Simulation summary

[PBEsol ΔSCF on r2SCAN+rVV10 geometries] pristine Cu(111), surface Cu atom (bonded to 9 Cu, and to Sn of the adsorbate; 0.1 Å below the adsorbate-free surface's top heavy atom) beside reacted SnBr4 (split into Br2Sn (on Cu) and 2 × Br (on Cu)), adsorption density 1.14 nm⁻² (remark: its lab check passed, but had no case like this; other products may be lower): core-level Cu 2p3/2 binding energy (from the Fermi level, calibrated to one measured line) = 933.01 eV, core-level Cu 2p3/2 binding-energy shift (relative to the substrate's own line) = 0.20 eV